Computed values

Formula & Symmetry & Case & Theory & Remark & Result \\
\hline
tetragonal ordered Mo$_{2.5}$W$_{0.5}$Re & P$\bar{4}$m2, #115 & - & rSCAN & - & density of states within about 0.4 eV of the Fermi energy 0.745 states/eV per atom \\
Ti3CN2 & I4/mmm & neutral Ti vacancy (next to 4 C and 2 N), 30-atom cell & LDA & - & density of states within about 0.4 eV of the Fermi energy 0.316 states/eV per atom \\
D019 NbCo$_{3}$ & - & Ti dopant on a Nb site, 1 out of 6 & rVV10 & doubtful: the average over energy may be far from the value at the Fermi level itself, and can even change the other way & density of states within about 0.4 eV of the Fermi energy 1.213 states/eV per atom \\
monoclinic Ti$_{2}$AgAl$_{5}$ intermetallic & P2, #3 & - & revPBE & - & density of states within about 0.4 eV of the Fermi energy 0.666 states/eV per atom \\
monoclinic ordered PtGe$_{0.25}$Si$_{0.75}$ & P2$_{1}$/m, #11 & - & r²SCAN & - & density of states within about 0.4 eV of the Fermi energy 0.246 states/eV per atom \\
monoclinic ordered Ta$_{0.5}$Nb$_{0.5}$Mo$_{2}$P$_{3}$ & Cm, #8 & S dopant on a P site (site 2 of 3), 1 out of 12 & r²SCAN & - & density of states within about 0.4 eV of the Fermi energy 0.438 states/eV per atom \\
hexagonal NbMoS$_{2}$Se$_{2}$ & P$\bar{6}$m2, #187 & Sb dopant on a Mo site, 1 out of 4 & PBE+D3(BJ) & doubtful & density of states within about 0.4 eV of the Fermi energy 0.560 states/eV per atom \\
hexagonal Be$_{2}$YN$_{2}$Br & P$\bar{6}$m2, #187 & neutral vacant N site, 24-site supercell & PBE & doubtful & density of states within about 0.4 eV of the Fermi energy 0.283 states/eV per atom \\
BaSr2CdGe4Si & Cm & - & r²SCAN & - & density of states within about 0.4 eV of the Fermi energy 0.209 states/eV per atom \\
hexagonal La$_{3}$Si$_{3}$Sb & P$\bar{6}$m2, #187 & Sn dopant on a Sb site, 1 out of 4 & LDA & - & density of states within about 0.4 eV of the Fermi energy 0.526 states/eV per atom \\
hexagonal close-packed Ni & - & Pt on a lattice site, doped with 2.78% platinum & PBEsol & - & density of states within about 0.4 eV of the Fermi energy 1.636 states/eV per atom; degree of spin polarisation around E$_{F}$ -69.66 %; total spin moment m$_{s}$ of the cell 23.02 μ_B; maximum spin magnetic moment on a single atom 0.665 μ_B \\
In2PSb & R3m & S substituting for P, 25% S & MS2 & - & density of states within about 0.4 eV of the Fermi energy 0.145 states/eV per atom \\
Pd2Si & P31m & Al substituting for Si (site 2 of 2), 1 in 9 & PBEsol & - & density of states within about 0.4 eV of the Fermi energy 0.255 states/eV per atom \\
La2Pd4As3P & Amm2 & - & LDA & - & density of states within about 0.4 eV of the Fermi energy 0.327 states/eV per atom; formation energy referenced to the I4/mmm phases of LaPd$_{2}$As$_{2}$ and LaPd$_{2}$P$_{2}$ -0.694 meV atom⁻¹ \\
Cu3Au-type Ni$_{3}$Mn & - & Al dopant on a Mn site, 1 out of 8 & PBEsol & - & density of states within about 0.4 eV of the Fermi energy 1.010 states/eV per atom; degree of spin polarisation around E$_{F}$ 10.98 %; total spin moment m$_{s}$ of the cell 32.4 μ_B; maximum spin magnetic moment on a single atom 3.088 μ_B \\
tetragonal TiHf$_{2}$C$_{2}$N & I4mm, #107 & - & r²SCAN & - & density of states within about 0.4 eV of the Fermi energy 0.224 states/eV per atom \\
hexagonal niobium tungsten aluminum carbide (NbWAlC) & P$\bar{6}$m2, #187 & - & LDA & - & density of states within about 0.4 eV of the Fermi energy 0.446 states/eV per atom \\
orthorhombic silver indium tin antimonide (Ag$_{5}$InSnSb) & Pmm2, #25 & neutral Sb-on-In antisite, 32-site supercell & LDA & - & density of states within about 0.4 eV of the Fermi energy 0.333 states/eV per atom \\
rhombohedral Si$_{2}$CGe & R3m, #160 & neutral Ge-on-Si antisite (next to 1 C), 28-site supercell & rSCAN & - & density of states within about 0.4 eV of the Fermi energy 0.083 states/eV per atom \\
hexagonal Laves phase YOs$_{2}$ & - & - & PBEsol & - & density of states within about 0.4 eV of the Fermi energy 0.927 states/eV per atom \\
hcp Pd & P63/mmc & neutral C interstitial, 36-atom cell & PBEsol & doubtful & density of states within about 0.4 eV of the Fermi energy 1.483 states/eV per atom \\
cubic Ti$_{3}$Sb & - & - & SCAN & - & density of states within about 0.4 eV of the Fermi energy 1.383 states/eV per atom \\
trigonal HfSTe & P3m1, #156 & P dopant on a S site, 1 out of 9 & LDA & - & density of states within about 0.4 eV of the Fermi energy 0.159 states/eV per atom \\
rhombohedral lead cadmium telluride (PbCdTe$_{2}$) & R$\bar{3}$m, #166 & neutral Pb interstitial, 28-site supercell & LDA & doubtful & density of states within about 0.4 eV of the Fermi energy 0.233 states/eV per atom \\
antifluorite Ir$_{2}$P & - & As dopant on a P site, 1 out of 8 & r²SCAN & - & density of states within about 0.4 eV of the Fermi energy 0.310 states/eV per atom \\
antifluorite Mg2Sn & Fm-3m & Bi substituting for Sn, 1 in 8 & LDA & - & density of states within about 0.4 eV of the Fermi energy 0.139 states/eV per atom \\
CaF2-type NiSi$_{2}$ & - & In dopant on a Si site, 1 out of 16 & PBEsol & - & density of states within about 0.4 eV of the Fermi energy 0.277 states/eV per atom \\
cubic manganese iridium germanide (Mn$_{2}$IrGe) & F$\bar{4}$3m, #216 & Sb dopant on a Ge site, doped with 12.5% antimony & PBEsol & doubtful & density of states within about 0.4 eV of the Fermi energy 0.720 states/eV per atom; degree of spin polarisation around E$_{F}$ 73.10 %; total spin moment m$_{s}$ of the cell 25.02 μ_B; maximum spin magnetic moment on a single atom 2.955 μ_B \\
hexagonal KBa$_{3}$ intermetallic & P6$_{3}$/mmc, #194 & - & r²SCAN & - & density of states within about 0.4 eV of the Fermi energy 1.507 states/eV per atom \\
NiAs-type MnTe & - & neutral vacant Te site, 36-site supercell & PBEsol & - & density of states within about 0.4 eV of the Fermi energy 0.334 states/eV per atom; degree of spin polarisation around E$_{F}$ -0.32 %; total spin moment m$_{s}$ of the cell 0.272 μ_B; maximum spin magnetic moment on a single atom 4.116 μ_B \\
cubic Tc & Fm$\bar{3}$m, #225 & Ru on a lattice site, 1 out of 27 & WC & - & density of states within about 0.4 eV of the Fermi energy 1.095 states/eV per atom \\
tetragonal titanium nickel silicide (TiNiSi$_{2}$) & P4/mmm, #123 & - & revTPSS & - & density of states within about 0.4 eV of the Fermi energy 0.499 states/eV per atom \\